| Compound | System | Theory | Remark | Result |
|---|---|---|---|---|
| CuF2(H2O)4⁺ (aq) | octahedrally coordinated, triplet spin state | B3LYP-D4/C-PCM with no outer waters | - | bond length r(O-H) at the H bearing the most positive charge 0.976 Å; zero-point vibrational energy (ZPVE) 275.8 kJ/mol; coordination number of Cu 6 |
| Al(C2H5)F2 adsorbed on the (10-11) facet of Ni2Al3 with Al as the terminating layer | - | rev-vdW-DF2 | this method missed its lab check on binding energies | harmonic Gibbs free energy of adsorption at 10 Pa and 200 °C -0.99 eV; harmonic Gibbs free energy of adsorption at 10 Pa and 300 °C -0.72 eV; harmonic Gibbs free energy of adsorption at 10 Pa and 400 °C -0.45 eV |
| CuInP2S6-type AgLaP2S6 monolayer | relaxed from a polar start, dipole down | r2SCAN+rVV10 | another form is lower than the polar one | unit-cell parameter 6.407 Å |
| oxygen interstitial near the heterointerface of an amorphous La2O3 film on amorphous SiO2 | defect bonded to 2 La and 1 Si at q = +2 and to 2 La and 1 Si at q = -2, located in amorphous La2O3 4.4 Å from interface 1 | DFT (r2SCAN) | one site in one model; a metastable level in HSE06; includes a wider rearrangement of the stack; the defect moves or rebonds away from this site; not converged with the cell's size; its depth differs with its charge; the same calculation in HSE06 missed its lab check | +2/+1 trap level above the valence band edge of amorphous La2O3 0.97 eV; +1/0 trap level above the valence band edge of amorphous La2O3 0.13 eV |
| Si (Fd-3m) with Be on 1.56% of the Si sites (7.7×10²⁰ cm⁻³) | periodic array of neutral dopants, at the undoped r2SCAN lattice, no spin-orbit coupling | DFT (r2SCAN) | not checked against measurements | dopant-induced VB edge shift (host-core reference) 0.212 eV; retained spectral weight at the valence band maximum (VBM) 91 %; proportion of the VBM wavefunction residing on Be 5.2 %; doping-induced conduction band edge shift (aligned at the host cores) 0.101 eV; Bloch character retained by the conduction band edge 99 %; percentage contribution of beryllium to the conduction band minimum (CBM) 0.5 % |
| a Ga dangling bond (backed by three N) with added S near the interface of Si3N4 on the polar faces of GaN | 0.6 Å into the GaN from interface 1, the Ga face, (0001), of GaN against Si3N4 | HISS | one site in one model; a lower structure may be missing; the passivant also bonds to other atoms; its rebonding leaves an atom further out short of a bond; the same calculation in HSE06 missed its lab check | Fermi level position above the GaN VBM where the stable charge state changes between +1 and -1 2.19 eV |
| reaction Si(SiH3)F2-SiH3 + H2O (Si-Si cleavage, aqueous, Si cluster model) | in water alone, 1 additional explicit solvent water, direct route with no adduct | PBE0-D3(BJ)/SMD//B3LYP-D4 | this method missed its lab check | free energy of activation ΔG_act (25 °C, max. rise from reactants or any prior minimum) 108.3 kJ/mol; decadic logarithm of the Eyring–Polanyi rate per bond in s⁻¹ at 25 °C in neat water -6.2 |
| Zn on Si's site near the interface of pseudomorphic Si0.75Ge0.25 on Si(001) | 2.0 Å into the Si from interface 1, at a site bonded to 4 Si | DFT (r2SCAN) | one site in one model; a charge may be bound only by the small cell; the same calculation in HSE06 missed its lab check | U_eff (q = +1) 0.08 eV; U_eff (q = 0) 0.19 eV |